DFT results

Sb4SSe5, sheet
functional: DFT-PBE
remark: doubtful: it includes the strain energy of another functional's geometry
energy of formation: -0.23 eV per atom

CdTaVO6 in No. 2, P-1-type order, 33% pairs of dissimilar atoms
functional: DFT (r2SCAN)
remark: doubtful: it includes the strain energy of another functional's geometry
energy of formation: -2.51 eV per atom

Hf3WO8 in No. 38
functional: DFT-PBE
energy of formation: -2.94 eV per atom

Ti3Cu2Al2 in No. 107
functional: MACE-MPA-0 (machine-learned potential)
energy of formation: -0.26 eV per atom

CuAlS2 in No. 194
functional: DFT-PBEsol
energy of formation: -0.73 eV per atom

Fe3NiSb4 in No. 10
functional: rSCAN
remark: doubtful: it includes the strain energy of another functional's geometry
energy of formation: 0.08 eV per atom

Pb2CGe in No. 115
functional: DFT-PBEsol
energy of formation: 1.03 eV per atom

CrTeMo2O12 in No. 107
functional: DFT-PBEsol
remark: doubtful: it includes the strain energy of another functional's geometry
energy of formation: -1.31 eV per atom

Hf3ZrN2 in No. 38
functional: DFT-PBEsol
energy of formation: -1.36 eV per atom

BaSr2Ti3O9 in P4/mmm
functional: MACE-MPA-0 (machine-learned potential)
energy of formation: -3.27 eV per atom

GaAlO3 in I4/mcm
functional: MACE-MPA-0 (machine-learned potential)
energy of formation: -2.14 eV per atom

Zr2TiC3 in P-3m1
functional: WC
remark: doubtful: it includes the strain energy of another functional's geometry
energy of formation: -0.93 eV per atom

In2PI in R3m
functional: PET-OMAD-S+D3(BJ) (machine-learned potential)
energy of formation: -0.12 eV per atom

ZrH4 in No. 15
functional: rev-vdW-DF2
energy of formation: 0.62 eV per atom

Zr3Nb3C4 in No. 156
functional: DFT (r2SCAN)
energy of formation: -0.64 eV per atom

Zr5Fe2B2C5 in No. 65
functional: DFT-PBE
energy of formation: -0.43 eV per atom